Q: What does r2SCAN meta-GGA give for a free-standing (110) nanofilm (thickness 0.63 nm) of RuAl [Pm-3m] (thickness: 3 atomic layers, adsorbate: H (ordered, top side only), coverage: 7.9 atoms/nm²) (remark: this method missed its lab check on elements' work functions; magnetic here, unlike the bulk, perhaps spuriously)?
A: The work function (mean of the top and bottom faces) is 4.84 eV.

Q: What does ωB97M-V//r2SCAN+rVV10 give for BF3 on am-Al2O3 with a surface OH concentration of 7.2×10¹⁴ cm⁻² (adsorbed as the whole molecule, 0.90 per square nanometre) (remark: not checked against measurements; one small patch, and a learned potential made the glass; the surface is metastable, as it has a lower form; a bond of the surface opens)?
A: The adsorption energy (negative if bound) is -1.81 eV.

Q: What does ωB97M-V//ωB97X-D3(BJ) give for the gas-phase dissociation SnH(OH)2⁻ → Sn(OH)2 + H⁻ (remark: not checked against measurements)?
A: The dissociation energy at 0 K is 2.53 eV.

Task: estimate the scalar-relativistic MP2 result for a pair of neutral H and Sr atoms in vacuum (lowest-lying state found, measured from the free-atom dissociation limit) (remark: not checked against measurements).
Answer: interaction energy (0.05 Å apart) 7321.0 eV, interaction energy (0.07 Å apart) 4588.8 eV, interaction energy (0.1 Å apart) 2695.9 eV, interaction energy (0.125 Å apart) 1879.6 eV, interaction energy (0.15 Å apart) 1367.8 eV and interaction energy (0.2 Å apart) 790.5 eV

Task: estimate the r2SCAN+SOC + Boltzmann transport with a constant relaxation time result for Ba2MgIr4Ge4 [Cmcm] (r2SCAN-optimized geometry with lattice parameters b < a < c) (remark: the same calculation in r2SCAN missed its lab check on Hall coefficients for a constant mean free path; a component's sign depends on the scattering that is assumed; so anisotropic that a polycrystal's value can lie far from the mean).
Answer: ordinary weak-field Hall coefficient at 295 K (negative if electron-like) (field along a) -3.24 ×10⁻¹⁰ m³/C, ordinary weak-field Hall coefficient at 295 K (negative if electron-like) (field along b) -12.8 ×10⁻¹⁰ m³/C, ordinary weak-field Hall coefficient at 295 K (negative if electron-like) (field along c) -4.95 ×10⁻¹⁰ m³/C and ordinary weak-field Hall coefficient at 295 K (negative if electron-like) (averaged over directions) -7.00 ×10⁻¹⁰ m³/C

Q: What does HISS give for N_2O≡Si dangling bond near the Si(001)/Si4O5N2 interface (4.1 Å into the amorphous Si4O5N2 from interface 1, total charge 0, reaction: Si-H → bare Si + H on a nearby anion) (remark: one path at one site in one model; an end point may not be fully relaxed; the path dips below its start; not checked against measurements)?
A: The reaction energy (final less initial state) is 0.41 eV.

Q: What does HSE06 hybrid DFT give for Si on N's site in wurtzite GaN [P63mc] (in its lowest form at each charge) (remark: not checked against measurements)?
A: The relaxation volume (charge -1, Fermi level at the valence band top) is 18.7 Å³, the relaxation volume (charge -1, Fermi level at the conduction band bottom) is 12.6 Å³, the slope of the formation energy with tensile biaxial strain in the (001) plane (charge -1, Fermi level at the valence band top) is -315 meV/% and the slope of the formation energy with tensile strain under uniaxial stress along [100] (charge -1, Fermi level at the valence band top) is -107 meV/%.

Task: estimate the HSE06 (relaxed in HSE06) + transition-state theory with r2SCAN prefactors result for oxygen vacancy in amorphous InGaZnO4 (cooling rate 270 K/ps) (N = 168 atoms, sample 8) (remark: a learned potential made the glass; not checked against measurements; corrected for the glass's own relaxation).
Answer: log10 of the defect's diffusivity in cm²/s (at 100 °C, Fermi level at the conduction band minimum, with trapping at charge 0) -19.4, log10 of the defect's diffusivity in cm²/s (at 200 °C, Fermi level at the conduction band minimum, with trapping at charge 0) -15.7, log10 of the defect's diffusivity in cm²/s (at 300 °C, Fermi level at the conduction band minimum, with trapping at charge 0) -13.3 and log10 of the defect's diffusivity in cm²/s (at 400 °C, Fermi level at the conduction band minimum, with trapping at charge 0) -11.6

Q: What does LC-ωPBE-D3(BJ)/SMD//B3LYP-D4 give for Si–O bond cleavage in SiF3-OSi(OH)3 (a cluster model of SiO2) by HF2⁻ in aqueous solution (3 additional explicit water molecules, 1 M etchant, associative mechanism) (remark: this method missed its lab check)?
A: The Gibbs energy of the fourth transition state relative to the separated reactants (Si-O breaks, 25 °C) is -15.9 kJ/mol and the Gibbs energy of the product complex relative to the separated reactants (25 °C) is -45.7 kJ/mol.

Task: estimate the r2SCAN meta-GGA result for an O atom (bonded to 4 In; 3.41 Å from the defect) at an O vacancy (charge +2; the missing O was bonded to 4 In; nearest metals In at 2.3 Å, In at 2.3 Å, In at 2.5 Å, In at 2.6 Å and Ga at 3.7 Å) in amorphous In-Ga-Zn oxide (In:Ga:Zn = 4:1:1) (remark: such values missed their lab check; a learned potential made the glass).
Answer: quadrupole coupling C_Q of ¹⁷O -2.53 MHz and field-gradient asymmetry η 0.74

Task: estimate the r2SCAN+rVV10 with HSE06 band edges result for Sn-site C in tetragonal SnO (at the chemical-potential limit giving the lowest formation energy, Δμ(C) = 0 eV, Δμ(Sn) = 0 eV (elemental references)) (remark: an unsure finite-size correction; not checked against measurements).
Answer: formation energy with Fermi level at valence band top (charge +2) 5.01 eV, formation energy with Fermi level at valence band top (charge 0) 4.26 eV and formation energy with Fermi level in mid gap 4.26 eV

Q: What does DFT (PBEsol) give for polar orthorhombic HfO2 (space group Pca2₁) (single-domain (111) epitaxial film at +2% in-plane biaxial strain, 1 ∥ long axis, 3 ∥ polarization defined relative to the fluorite phase) (remark: not checked against measurements)?
A: The elastic constant C11 is 317 GPa, the elastic constant C22 is 381 GPa, the elastic constant C33 is 378 GPa, the elastic constant C23 is 116 GPa, the elastic constant C13 is 87 GPa and the elastic constant C12 is 114 GPa.

Q: What does optB88-vdW//r2SCAN+rVV10 give for the reaction N-H* + HfCl4 → N-HfCl3* + HCl at a full inhibitor layer of benzoic acid (bound by PhCOOH + NH2* → C7H5O2* + NH3; 4.3 per nm²), less one molecule per cell, on amorphous Si3N4 with 4.3 NH2 and 4.3 NH per nm² (1.16 nm² cell) (remark: not checked against measurements; its edge-sharing tetrahedra may be unusually reactive; one patch of a glass that a learned potential made; the slab has a lower form)?
A: The transition-state energy (relative to the separated reactants) is 0.99 eV, the activation barrier (from the adsorbed state) is 1.75 eV, the shift of the transition-state energy by the inhibitor (inhibited less uninhibited surface, each at its best site) is 2.21 eV, the reaction energy (from the separated reactants to the adsorbed products) is 0.84 eV and the reaction energy (from the separated reactants to the separated products) is 0.45 eV.

Q: What does r2SCAN-D4//ωB97X-D3(BJ) give for gaseous AlBr2I (name: dibromoiodoaluminium)?
A: The adiabatic ionization energy is 9.63 eV.

Task: estimate the optB88-vdW//rev-vdW-DF2 result for the loss of one Cl atom from adsorbed AlH2Cl to the Mo(110) surface, leaving AlH2* and Cl* (remark: this method puts whole depositions too far uphill).
Answer: reaction energy (each species adsorbed separately) -0.19 eV

Q: What does r2SCAN meta-GGA give for Mg_i in amorphous SiO2 (charge state 0, averaged over the lowest-energy site in each cell) (remark: not checked against measurements; a learned potential made the glass)?
A: The solution energy (against bulk Mg) is 0.44 eV and the solution energy (against a free Mg atom) is -1.27 eV.

Task: estimate the LC-ωPBE-D3(BJ)/SMD//B3LYP-D4 with no outer waters result for the aqueous equilibrium [Au(H2O)2]⁺ + NH3 ⇌ [Au(NH3)(H2O)]⁺ + H2O (remark: the same calculation in ωB97M-V/SMD missed its lab check; the method's mean absolute error on like measurements is 8.8 log units).
Answer: log10 of the binding constant at 25 °C 16.0

Task: estimate the r2SCAN+rVV10//rev-vdW-DF2 result for the surface step NH3* + Cl* ⟶ NH2* + HCl* on Al3Ta(110) terminated by Al (remark: the same calculation in rev-vdW-DF2 missed its lab check; a lower minimum lies just before the saddle).
Answer: activation barrier from the separately adsorbed reactants 1.46 eV

Task: estimate the r2SCAN meta-GGA result for a Zn atom (neighbours O at 1.98, 2.02, 2.08 and 2.24 Å; nearest metal Zn at 2.96 Å; 1.9 Å from the defect) at an O vacancy (charge +1; the missing O was bonded to 3 Zn; nearest metals Zn at 1.9 Å, Zn at 1.9 Å, Zn at 2.5 Å, Zn at 3.0 Å and Zn at 3.0 Å) in amorphous In-Ga-Zn oxide (In:Ga:Zn = 1:1:4) (remark: a learned potential made the glass; it may ionize in a larger cell; this form is never the stable one in HSE06).
Answer: net s spin on the atom (in its PAW sphere) 0.036 electrons, net p spin on the atom (in its PAW sphere) 0.029 electrons and net d spin on the atom (in its PAW sphere) 0.006 electrons

Q: What does PBE0-D3(BJ) give for the gas-phase reaction Ge(OMe)2 → Ge(OMe) + OMe?
A: The Ge-O distance to the leaving ligand in the reactant is 1.793 Å, the total Wiberg-Mayer bond order to the leaving ligand is 0.89, the relaxed force constant of the bond that breaks is 334 N/m, the Bader charge on the leaving ligand in the reactant is -0.65 e and the electronic dissociation energy to unrelaxed fragments is 386 kJ/mol.

Task: estimate the rev-vdW-DF2 result for an ordered monolayer of the thiol C8H18S (R-SH → RS* + ½ H2, R = octyl) on unmodified TiN (100) surface (3.74 molecules/nm², 1 per cell) (remark: this kind of calculation missed its lab check).
Answer: monolayer thickness (from the uncoated surface's top atom to the molecules', not counting H) 9.3 Å

Task: estimate the r2SCAN meta-GGA result for Ta at the coincidence interface of Ir(111) with Ti-terminated TiN(111) (substituting on the most open Ir site, one solute atom per 1.02 nm², matched at 16:13 surface cells, rotated by 13.9°, TiN strained by 0.8% and 0.8%) (remark: not checked against measurements; an idealized interface, with no sites tried inside the TiN).
Answer: segregation energy from a substitutional site in bulk Ir (negative if bound) 1.62 eV

Q: What does HSE06 on r2SCAN+rVV10 geometries give for a free-standing (011) slab of polar orthorhombic (Pca21) ZrO2 with 8 cation layers (polar direction c, 38 Å² surface cell with 1 H⁺ attached to the negative face and 1 OH⁻ to the positive face) (remark: not checked against measurements)?
A: The surface energy (mean of both faces, relative to the crystal and free H2O at 0 K) is 1.05 J/m², the energy relative to the bulk monoclinic (P21/c) phase and free H2O at 0 K is 371.5 meV per cation and the energy of the crystal that it was cut from relative to the bulk monoclinic (P21/c) phase is 62.7 meV per cation.

Task: estimate the r2SCAN meta-GGA result for an extra Li atom in hydrogenated amorphous carbon (a-C:H) with 36% H (charge +1, mean over cells) (remark: not checked against measurements; the glass is a bond-switching model).
Answer: barrier to migrate 10 Å from its lowest site 1.05 eV

Q: What does rev-vdW-DF2 give for the reaction H2* → 2 H* on Ni/Si-terminated NiSi(111) precovered with 10.4 Si per nm² (in-plane cell area 1.16 nm²) (remark: this method missed its lab check on clean surfaces' barriers)?
A: The activation barrier from the adsorbed reactant is 0.37 eV, the reverse activation barrier from the separately adsorbed products is 1.65 eV, the energy of the transition state relative to the gas-phase reactant is 0.29 eV and the energy of the transition state less that on the clean surface, both relative to the gas is 0.17 eV.

Q: What does DFT-LDA give for wz-AlN with a cation-site Gd concentration of 8.33% ((0001) monodomain film, in-plane biaxial strain +2%, a single quasi-random Al44Gd4N48 configuration) (remark: not checked against measurements)?
A: The elastic constant C11 is 319 GPa, the elastic constant C12 is 120 GPa, the elastic constant C13 is 115 GPa, the elastic constant C33 is 273 GPa and the elastic constant C44 is 111 GPa.

Q: What does rev-vdW-DF2 give for the loss of one H atom from adsorbed CH3CHCH2 to the Al/Sc-terminated Al3Sc(111) surface, leaving CH3CHCH* and H*?
A: The C-H distance in the transition state (breaking bond) is 1.73 Å, the magnitude of the transition state's imaginary frequency (rigid slab) is 897 cm-1, the net Bader charge on the adsorbate in the transition state is -1.83 e and the zero-point correction to the forward barrier is -0.17 eV.

Q: What does PBEsol + dilute-defect thermodynamics give for Al8Mo3 [C2/m] (Mo-rich by 0.2 at.%, β = 101°) (remark: the same calculation in r2SCAN missed its lab check on diffusion in compounds)?
A: The effective activation energy at 300 °C of diffusion by the Al vacancy, formation plus migration (along c) is 2.67 eV and the effective activation energy at 300 °C of diffusion by the Al interstitial, formation plus migration (along c) is 5.54 eV.

Task: estimate the DD-r2SCAN result for a Cd interstitial defect in Si-I (total spin moment of 0 μB in the +2 charge state and 1 μB in the +1 charge state) (remark: one charge is never the lowest (negative U); such values missed their lab check).
Answer: relaxation energy (charge +2, from the geometry of charge +1) 0.01 eV, Huang Rhys factor (charge +2, from the geometry of charge +1) 0.33, effective phonon energy (charge +2, along the +2/+1 configuration coordinate) 32 meV, relaxation energy (charge +1, from the geometry of charge +2) 0.01 eV, Huang Rhys factor (charge +1, from the geometry of charge +2) 0.32 and effective phonon energy (charge +1, along the +2/+1 configuration coordinate) 32 meV

Task: estimate the a collision-limit estimate on r2SCAN-D4//PBE0-D3(BJ) with Lindemann falloff result for the gas-phase reaction Al(C2H5)I2 → Al(C2H5)I + I (remark: not checked against measurements).
Answer: log10 of an upper bound on the rate constant in s⁻¹ (300 °C, in 100 Pa of N2) -12.8

Task: estimate the r2SCAN+rVV10 with HSE06 band edges result for interstitial Mo in In4AsP3 [P-43m] (an ordered alloy) (remark: a lower state may be missing).
Answer: lowest stable charge 0.00 e

Q: What does r2SCAN+SOC give for Li2Sb [P-62c] (structure optimized with r2SCAN)?
A: The mean Fermi velocity is 8.87 ×10⁵ m/s.